Computed values

According to PBEsol+SOC, the (10-10) face of Ti3Pd4In2 (P-3m1) (7.7 Å film) has a density of states within about 0.2 eV of the Fermi level of 0.884 states/eV per atom, a largest spin moment on one atom of 0.577 μB and a largest orbital moment on one atom, in size of 0.011 μB.

At the DFT-r2SCAN level, the (110) face of ordered Hf0.2Ti0.8C (C2/m) (8.8 Å film) shows a density of states within about 0.2 eV of the Fermi level of 0.188 states/eV per atom.

According to HSEsol, the (11-20) surface of La2SbSe (R-3m) (8.9 Å film) has a density of states within about 0.2 eV of the Fermi level of 0.417 states/eV per atom.

At the mBEEF level, a (10-10) film of ScZr8 (about 7 Å thick ({11-20} on the underlying hexagonal axes), with Ta for the outermost Zr) shows a density of states within about 0.2 eV of the Fermi level of 1.820 states/eV per atom.

According to DFT-r2SCAN, the (100) face of Ni3Fe (P4/nmm) (6.1 Å film) has a density of states within about 0.2 eV of the Fermi level of 0.857 states/eV per atom, a spin polarisation near the Fermi level of -68.18 % and a largest spin moment on one atom of 3.132 μB.

At the HSE12 level, the (101) face of RhSn4 (P4/nbm) (8.5 Å film) shows a density of states within about 0.2 eV of the Fermi level of 0.303 states/eV per atom.

According to DFT-r2SCAN, the (001) face of Au6Cu5In (P2/m) (19.9 Å film) has a density of states within about 0.2 eV of the Fermi level of 0.294 states/eV per atom.

According to DFT-HSE06, the (111) surface of Rh3Ga (Pm-3m) (8.8 Å film) has a density of states within about 0.2 eV of the Fermi level of 0.619 states/eV per atom.

At the BLYP level, the (001) surface of SrPdP (P213) (9.5 Å film) shows a density of states within about 0.2 eV of the Fermi level of 0.450 states/eV per atom.

According to DFT-r2SCAN, the (110) face of TiNi4 (I4/m) (4.0 Å film) (remark: doubtful: the average over energy may be far from the value at the Fermi level itself, and can even change the other way) has a density of states within about 0.2 eV of the Fermi level of 1.353 states/eV per atom.

According to N12, Ag2Cu3In (Cm) has a density of states within about 0.2 eV of the Fermi level of 0.298 states/eV per atom.

At the DFT-PBEsol level, the (10-10) face of La4AgZn2Al (R-3m) (4.6 Å film) shows a density of states within about 0.2 eV of the Fermi level of 1.271 states/eV per atom.

At the DFT (LDA) level, a (100) film of Ta4N5 (about 14 Å thick, with C for the outermost N) shows a density of states within about 0.2 eV of the Fermi level of 0.293 states/eV per atom.

At the WC level, the (110) surface of ZnInSn (F-43m) (18.6 Å film) shows a density of states within about 0.2 eV of the Fermi level of 0.461 states/eV per atom.

At the DFT-PBEsol level, the (100) surface of Ti2VO4 (Fdd2) (11.8 Å film) shows a density of states within about 0.2 eV of the Fermi level of 0.512 states/eV per atom, a spin polarisation near the Fermi level of 5.25 % and a largest spin moment on one atom of 1.657 μB.

At the PBEsol+D3 level, a (110) slab of CaHg (about 10 Å thick) shows a density of states within about 0.2 eV of the Fermi level of 0.746 states/eV per atom.

According to DFT (LDA), a (10-10) slab of ZrAuIn (about 12 Å thick (on the ordered crystal's own axes), with Ag for the outermost Au) has a density of states within about 0.2 eV of the Fermi level of 0.837 states/eV per atom.

At the DFT-r2SCAN level, the (001) face of ZrMoSi (Pnma) (8.2 Å film) shows a density of states within about 0.2 eV of the Fermi level of 0.681 states/eV per atom.

According to HSE12s, the (10-10) face of Y3PtPd2In3 (P-62m) (13.1 Å film) (remark: doubtful) has a density of states within about 0.2 eV of the Fermi level of 0.556 states/eV per atom.

At the DFT-r2SCAN level, the (010) face of Ba2Mg2Ga (C2/c) (11.1 Å film) shows a density of states within about 0.2 eV of the Fermi level of 0.745 states/eV per atom.

According to optB86b-vdW, the (110) face of AuSn4 (I41/a) (8.8 Å film) has a density of states within about 0.2 eV of the Fermi level of 0.455 states/eV per atom.

At the DFT-PBEsol level, CoPtSe4 (P2/m) shows a density of states within about 0.2 eV of the Fermi level of 0.346 states/eV per atom.

At the HISS level, the (010) face of Sc2IrCoGa4 (Amm2) (10.2 Å film) shows a density of states within about 0.2 eV of the Fermi level of 0.522 states/eV per atom.

According to PBEsol+D3(BJ), a (0001) slab of AsTe2 (about 11 Å thick, with S for the outermost Te) (remark: doubtful) has a density of states within about 0.2 eV of the Fermi level of 0.394 states/eV per atom.

At the DFT-PBEsol level, Sr2Cu2Zn (Immm) shows a density of states within about 0.2 eV of the Fermi level of 0.526 states/eV per atom.

At the DFT-HSE06 level, the (110) surface of NbCu2 (I4/mmm) (9.6 Å film) shows a density of states within about 0.2 eV of the Fermi level of 0.567 states/eV per atom.

According to r2SCAN+rVV10, the (110) surface of RhNi3Al4 (P4/mmm) (6.1 Å film) has a density of states within about 0.2 eV of the Fermi level of 0.518 states/eV per atom.

According to DFT-r2SCAN, the (010) surface of NaNiO2 (Pmmn) (11.3 Å film) has a density of states within about 0.2 eV of the Fermi level of 0.244 states/eV per atom.

According to WC, the (100) surface of SrCuRhSb2 (P4/nmm) (9.1 Å film) has a density of states within about 0.2 eV of the Fermi level of 0.516 states/eV per atom.

At the vdW-DF3-opt2 level, the (010) face of Ca3Ir2Ge4 (C2/m) (4.3 Å film) (remark: doubtful) shows a density of states within about 0.2 eV of the Fermi level of 0.532 states/eV per atom.

According to DFT-r2SCAN, a (100) slab of YbAu2Si2 (about 11 Å thick, with Ag for the outermost Au) (remark: doubtful) has a density of states within about 0.2 eV of the Fermi level of 0.364 states/eV per atom.

At the DFT-PBEsol level, a (110) slab of Zr2NbIn (about 12 Å thick) shows a density of states within about 0.2 eV of the Fermi level of 1.161 states/eV per atom.